Calculated properties

At the hybrid DFT (HSE06) level, β-tungsten trioxide (Pbcn, No. 60) (-1% [100] uniaxial strain) shows a distance from tungsten to the furthest atom in its first coordination sphere of 2.146 angstrom and a mean strain normal to the load axis of 0.916 %.